formula	symmetry	measured	theory	remark	effective mass of electrons [m_0]
Li2CdPbBr6	R3, rhombohedral	-	optB88-vdW	-	0.71
Rb2ZnGeTe4	I-42m, tetragonal	-	rSCAN	-	0.37
PbSn4Te5	R-3m, rhombohedral	-	r2SCAN meta-GGA	doubtful	0.13
MgZnSe2	Cm, monoclinic	-	HISS	-	0.18
MoW3O8	Pm-3m, cubic	-	r2SCAN meta-GGA	-	0.91
InGaAl3Sb5	Imm2, orthorhombic	-	DFT-LDA	-	0.04
Pt4AsP6N	P1	-	LAK	-	0.89
ZnCdP4	Pc	-	DFT (PBEsol)	-	0.54
NaAuS2	C2/m, monoclinic	-	r2SCAN meta-GGA	-	0.25
Be2ZnCdSe4	Pm, monoclinic	-	DFT (PBEsol)	-	0.17
Zn2HgO3	R-3m, rhombohedral	-	DFT-LDA	-	0.21
Cd2PbO4	C2/m, monoclinic	Cd2PbO4 (amorphous): electron mass 0.3 m_e	r²SCAN+rVV10	-	0.29
Ga2Al2BiSb3	C2, monoclinic	-	DFT (PBEsol)	doubtful: the gap is so narrow that the bands may be inverted	0.02
Rb4Li2BiSb	Amm2, orthorhombic	-	DFT (PBEsol)	-	0.12
La5YO9	P31m, trigonal	-	r²SCAN+D3(BJ)	-	1.25
KYIn2Br6	R3, rhombohedral	-	DFT (PBEsol)	-	1.69
K5RbTe2F2	I4/mmm, tetragonal	-	DFT (PBEsol)	-	0.26
lead metatantalate	P4/mmm, tetragonal	-	r2SCAN meta-GGA	doubtful	0.47
AuIrSe2	R-3m, rhombohedral	-	DFT-LDA	-	0.25
Mg2Zn4Se5Te	P3	-	r²SCAN+SOC	-	0.15
RbCrTeS	Cm, monoclinic	-	HLE16	doubtful: the gap is so narrow that the bands may be inverted	0.41
Al4CS2O2	Cmc21	-	DFT-LDA	-	0.34
Sn4SiGe3Se12	P1, triclinic	-	r²SCAN+rVV10	-	0.67
Li2ZnGeTe4	I-42m	-	PBEsol+D3(BJ)	-	0.22